DFT results

sodium aluminum lead oxide (NaAlPb2O6) (R3, No. 146) / MACE-MPA-0+D3(BJ) (machine-learned potential) / formation energy: -1.7 eV per atom
lithium tin antimonide (LiSnSb) (P3m1, No. 156) / vdW-DF-C09 (remark: doubtful: it relaxed to a cell whose proportions differ from the given one's by over 8%) / formation energy: -0.2 eV per atom
Mg2Cd3S4Se (Imm2, No. 44) / PET-MAD-S 1.6 (machine-learned potential) / formation energy: -1.1 eV per atom
BaAu2 intermetallic (P6/mmm, No. 191) / DFT-PBEsol / formation energy: -0.7 eV per atom
Hf2CoP (Amm2) / SCAN+rVV10 (remark: doubtful: it includes the strain energy of another functional's geometry) / formation energy: -0.9 eV per atom
ordered In0.5Al0.5Au (P4/mmm, No. 123) / DFT-r2SCAN / formation energy: -0.1 eV per atom
Hf2TiSnS4Se4 (C2/m, No. 12) / HSE06+D3(BJ) / formation energy: -1.3 eV per atom
Ag3Ge (Pm-3m) / vdW-DF3-opt2 / formation energy: 0.1 eV per atom
tin telluride (Sn3Te) (P4/mmm, No. 123) / AM05+SOC (remark: doubtful: it includes the strain energy of another functional's geometry) / formation energy: -0.1 eV per atom
zinc lead fluoride (ZnPbF6) (R-3, No. 148) / optPBE-vdW / formation energy: -2.2 eV per atom
InB3N4 (P-43m) / RPA@r2SCAN / formation energy: -0.2 eV per atom
CaMgScWO6 (Cm) / DFT-r2SCAN / formation energy: -2.9 eV per atom
silver gallium selenide (AgGaSe2) (R-3m, No. 166) / rMS-RPBEl / formation energy: -0.2 eV per atom; vs lab value: AgGaSe2 (I-42d): formation enthalpy = -239.4 kJ/mol (298 K, EMF)
barium zinc silicide (BaZn2Si) (R-3m, No. 166) / r2SCAN+rVV10 / formation energy: -0.2 eV per atom
yttrium lutetium aluminum oxide (Y3Lu3Al2O2) (Fmmm, No. 69) / DFT-PBEsol / formation energy: -1.4 eV per atom
lithium titanium iodide (Li2TiI6) (R-3, No. 148) / PET-OMAD-S+D3(BJ) (machine-learned potential) / formation energy: -1.3 eV per atom
CdGa4As4Te (R3m) / PET-OMat-S+D3(BJ) (machine-learned potential) / formation energy: -0.2 eV per atom
CdCN2 (R-3m, No. 166) / RPA@r2SCAN / formation energy: 0.1 eV per atom
strontium calcium niobium boride (SrCaNb2B8) (Immm, No. 71) / PET-OMat-S (machine-learned potential) / formation energy: -0.4 eV per atom
AlB3As4 (Cm) / rSCAN (remark: doubtful: it includes the strain energy of another functional's geometry) / formation energy: -0.1 eV per atom
ScNiGe (P63mc) / DFT-r2SCAN / formation energy: -0.8 eV per atom
HfAlSi (P-62m) / DFT-PBEsol / formation energy: -0.5 eV per atom
BaPd2Ag4 intermetallic (I4/mmm, No. 139) / PET-OMAD-S (machine-learned potential) / formation energy: -0.1 eV per atom
SrLiZn2Ga (Imm2) / OFR2 / formation energy: -0.2 eV per atom